According to PBEsol, a two-dimensional structure of TaWS2Se2 (in-plane uniaxial ε = -1.6%, ⊥ shortest lattice translation) (remark: doubtful) has an electron work function of 5.58 eV. According to PBEsol, a two-dimensional structure of TaSe2 (under an in-plane biaxial strain of +2%) has an electron work function of 5.52 eV. At the PBE level, a sheet of TaS2 shows an electron work function of 5.91 eV. At the r²SCAN level, a two-dimensional structure of MoReS4 shows an electron work function of 4.49 eV. According to rSCAN, a sheet of Fe2AsI (remark: doubtful) has an electron work function of 5.46 eV. According to PBE, a two-dimensional structure of TlGeTe has an electron work function of 5.30 eV. At the r²SCAN level, a two-dimensional structure of VSe2 (constrained to the VS2 lattice) shows an electron work function of 5.04 eV. According to PBE, a two-dimensional structure of MnP2GeTe6 has an electron work function of 4.30 eV. According to MS2, a two-dimensional structure of HfSeTe (constrained to the VSeTe lattice) (remark: doubtful) has an electron work function of 4.97 eV. According to PBE, a sheet of HfNbS4 (+1% biaxial strain in its plane) has an electron work function of 5.42 eV. At the rev-vdW-DF2 level, a two-dimensional structure of PbSnSe3 (in-plane uniaxial ε = +2.4%, ⊥ shortest lattice translation) (remark: doubtful) shows an electron work function of 5.94 eV. At the LDA level, a two-dimensional structure of TiS2 shows an electron work function of 5.94 eV. According to rSCAN, a two-dimensional structure of MoS2 has an electron work function of 6.06 eV. According to PBEsol, a two-dimensional structure of AgC12 (remark: doubtful) has an electron work function of 4.22 eV. At the LDA level, a sheet of ZrTiSe4 (+2% biaxial strain in its plane) (remark: doubtful: the k-mesh, or the interpolation on it, may be too coarse) shows an electron work function of 5.49 eV. At the PBEsol level, a two-dimensional structure of GeSc2SeTe3 (remark: doubtful) shows an electron work function of 5.15 eV.